Simulation summary

Compound & Space group & Theory & Result \\
\hline
MnIrGa & P-62m & r2SCAN & plasma frequency ω_p 3.32 eV; rms band velocity at the Fermi level 3.97 ×10⁵ m/s; figure of merit ρ_0λ 18.2 ×10⁻¹⁶ Ω m²; ħω_p,min 2.46 eV; largest principal plasma frequency 3.68 eV; product of resistivity and electron mean free path along the most favourable axis 14.7 ×10⁻¹⁶ Ω m² \\
Mg3Pd6Cu & P21/m & r2SCAN & plasma frequency ω_p 3.98 eV; rms band velocity at the Fermi level 6.25 ×10⁵ m/s; figure of merit ρ_0λ 20.8 ×10⁻¹⁶ Ω m²; ħω_p,min 3.30 eV; largest principal plasma frequency 4.29 eV; product of resistivity and electron mean free path along the most favourable axis 18.0 ×10⁻¹⁶ Ω m² \\
La4CoPt & C2/c & r2SCAN & plasma frequency ω_p 1.92 eV; rms band velocity at the Fermi level 2.10 ×10⁵ m/s; figure of merit ρ_0λ 30.1 ×10⁻¹⁶ Ω m²; ħω_p,min 1.72 eV; largest principal plasma frequency 2.05 eV; product of resistivity and electron mean free path along the most favourable axis 27.8 ×10⁻¹⁶ Ω m² \\
WNi14Zn & P4/mmm & r2SCAN & plasma frequency ω_p 3.00 eV; rms band velocity at the Fermi level 2.03 ×10⁵ m/s; figure of merit ρ_0λ 15.5 ×10⁻¹⁶ Ω m²; ħω_p,min 2.34 eV; largest principal plasma frequency 3.27 eV; product of resistivity and electron mean free path along the most favourable axis 13.6 ×10⁻¹⁶ Ω m² \\
RhIrO4 & Cmmm & r2SCAN & plasma frequency ω_p 2.79 eV; rms band velocity at the Fermi level 2.62 ×10⁵ m/s; figure of merit ρ_0λ 17.6 ×10⁻¹⁶ Ω m²; ħω_p,min 2.65 eV; largest principal plasma frequency 2.86 eV; product of resistivity and electron mean free path along the most favourable axis 16.0 ×10⁻¹⁶ Ω m² \\
Y3Pd2Au & P4/mmm & r2SCAN & plasma frequency ω_p 5.43 eV; rms band velocity at the Fermi level 6.47 ×10⁵ m/s; figure of merit ρ_0λ 11.1 ×10⁻¹⁶ Ω m²; ħω_p,min 4.92 eV; largest principal plasma frequency 5.67 eV; product of resistivity and electron mean free path along the most favourable axis 10.3 ×10⁻¹⁶ Ω m² \\
Ni3Bi2 & P-3m1 & r²SCAN+rVV10 & plasma frequency ω_p 4.51 eV; rms band velocity at the Fermi level 4.26 ×10⁵ m/s; figure of merit ρ_0λ 10.9 ×10⁻¹⁶ Ω m²; ħω_p,min 3.62 eV; largest principal plasma frequency 4.90 eV; product of resistivity and electron mean free path along the most favourable axis 9.55 ×10⁻¹⁶ Ω m² \\
ordered Hf0.2Zr0.8 & Imma & r2SCAN & plasma frequency ω_p 3.67 eV; rms band velocity at the Fermi level 3.37 ×10⁵ m/s; figure of merit ρ_0λ 13.1 ×10⁻¹⁶ Ω m²; ħω_p,min 3.26 eV; largest principal plasma frequency 3.92 eV; product of resistivity and electron mean free path along the most favourable axis 11.8 ×10⁻¹⁶ Ω m² \\
ordered W0.8Mo0.2 & I4/m & r2SCAN & plasma frequency ω_p 7.17 eV; rms band velocity at the Fermi level 8.78 ×10⁵ m/s; figure of merit ρ_0λ 8.85 ×10⁻¹⁶ Ω m²; ħω_p,min 7.17 eV; largest principal plasma frequency 7.18 eV; product of resistivity and electron mean free path along the most favourable axis 8.82 ×10⁻¹⁶ Ω m² \\
HfNiPdSn & F-43m & r2SCAN & plasma frequency ω_p 4.19 eV; rms band velocity at the Fermi level 5.20 ×10⁵ m/s; figure of merit ρ_0λ 14.8 ×10⁻¹⁶ Ω m² \\
LaYSn & I4/mmm & r2SCAN & plasma frequency ω_p 1.96 eV; rms band velocity at the Fermi level 2.98 ×10⁵ m/s; figure of merit ρ_0λ 40.7 ×10⁻¹⁶ Ω m²; ħω_p,min 1.20 eV; largest principal plasma frequency 2.25 eV; product of resistivity and electron mean free path along the most favourable axis 31.5 ×10⁻¹⁶ Ω m² \\
CaVMnP2 & I-4m2 & r2SCAN & plasma frequency ω_p 2.26 eV; rms band velocity at the Fermi level 2.87 ×10⁵ m/s; figure of merit ρ_0λ 30.1 ×10⁻¹⁶ Ω m²; ħω_p,min 1.90 eV; largest principal plasma frequency 2.42 eV; product of resistivity and electron mean free path along the most favourable axis 26.5 ×10⁻¹⁶ Ω m² \\
ordered RuI1.5Br1.5 & Pm & r²SCAN+rVV10 & plasma frequency ω_p 0.38 eV; rms band velocity at the Fermi level 1.13 ×10⁵ m/s; figure of merit ρ_0λ 467 ×10⁻¹⁶ Ω m²; ħω_p,min 0.34 eV; largest principal plasma frequency 0.40 eV; product of resistivity and electron mean free path along the most favourable axis 385 ×10⁻¹⁶ Ω m² \\
BaPd2As & I41/amd & r²SCAN+rVV10 & plasma frequency ω_p 2.77 eV; rms band velocity at the Fermi level 5.35 ×10⁵ m/s; figure of merit ρ_0λ 36.6 ×10⁻¹⁶ Ω m²; ħω_p,min 2.02 eV; largest principal plasma frequency 3.08 eV; product of resistivity and electron mean free path along the most favourable axis 31.3 ×10⁻¹⁶ Ω m² \\
HfTa2Fe9 & R-3m & r2SCAN & plasma frequency ω_p 2.66 eV; rms band velocity at the Fermi level 2.68 ×10⁵ m/s; figure of merit ρ_0λ 20.0 ×10⁻¹⁶ Ω m²; ħω_p,min 2.21 eV; largest principal plasma frequency 2.86 eV; product of resistivity and electron mean free path along the most favourable axis 17.4 ×10⁻¹⁶ Ω m² \\
CaMg2Ni & Cmcm & r2SCAN & plasma frequency ω_p 4.86 eV; rms band velocity at the Fermi level 5.55 ×10⁵ m/s; figure of merit ρ_0λ 12.5 ×10⁻¹⁶ Ω m²; ħω_p,min 4.18 eV; largest principal plasma frequency 5.70 eV; product of resistivity and electron mean free path along the most favourable axis 9.34 ×10⁻¹⁶ Ω m² \\
Ti5MoSn2 & I4/mmm & r2SCAN & plasma frequency ω_p 2.18 eV; rms band velocity at the Fermi level 1.98 ×10⁵ m/s; figure of merit ρ_0λ 23.5 ×10⁻¹⁶ Ω m²; ħω_p,min 2.10 eV; largest principal plasma frequency 2.33 eV; product of resistivity and electron mean free path along the most favourable axis 20.2 ×10⁻¹⁶ Ω m² \\
Sc6In2ON & Fm-3m & r2SCAN & plasma frequency ω_p 2.92 eV; rms band velocity at the Fermi level 3.06 ×10⁵ m/s; figure of merit ρ_0λ 18.6 ×10⁻¹⁶ Ω m² \\
HfNiAs & P-6m2 & r2SCAN & plasma frequency ω_p 4.49 eV; rms band velocity at the Fermi level 4.49 ×10⁵ m/s; figure of merit ρ_0λ 11.8 ×10⁻¹⁶ Ω m²; ħω_p,min 4.23 eV; largest principal plasma frequency 4.95 eV; product of resistivity and electron mean free path along the most favourable axis 9.10 ×10⁻¹⁶ Ω m² \\
Rb3Pu2HfTe6 & C2/m & r²SCAN+rVV10 & plasma frequency ω_p 0.54 eV; rms band velocity at the Fermi level 0.71 ×10⁵ m/s; figure of merit ρ_0λ 149 ×10⁻¹⁶ Ω m²; ħω_p,min 0.17 eV; largest principal plasma frequency 0.83 eV; product of resistivity and electron mean free path along the most favourable axis 66.2 ×10⁻¹⁶ Ω m² \\
Y4NiRu2 & R-3m & r2SCAN & plasma frequency ω_p 3.37 eV; rms band velocity at the Fermi level 4.57 ×10⁵ m/s; figure of merit ρ_0λ 20.6 ×10⁻¹⁶ Ω m²; ħω_p,min 2.97 eV; largest principal plasma frequency 3.55 eV; product of resistivity and electron mean free path along the most favourable axis 18.7 ×10⁻¹⁶ Ω m² \\
CaMnRhAs2 & I-4m2 & r2SCAN & plasma frequency ω_p 2.66 eV; rms band velocity at the Fermi level 3.55 ×10⁵ m/s; figure of merit ρ_0λ 25.7 ×10⁻¹⁶ Ω m²; ħω_p,min 2.39 eV; largest principal plasma frequency 2.79 eV; product of resistivity and electron mean free path along the most favourable axis 23.0 ×10⁻¹⁶ Ω m² \\
SrCaAgZn & Amm2 & r2SCAN & plasma frequency ω_p 4.17 eV; rms band velocity at the Fermi level 5.64 ×10⁵ m/s; figure of merit ρ_0λ 17.8 ×10⁻¹⁶ Ω m²; ħω_p,min 3.49 eV; largest principal plasma frequency 4.91 eV; product of resistivity and electron mean free path along the most favourable axis 13.6 ×10⁻¹⁶ Ω m² \\
ScMgAg2 & Fm-3m & r2SCAN & plasma frequency ω_p 5.58 eV; rms band velocity at the Fermi level 6.14 ×10⁵ m/s; figure of merit ρ_0λ 10.2 ×10⁻¹⁶ Ω m² \\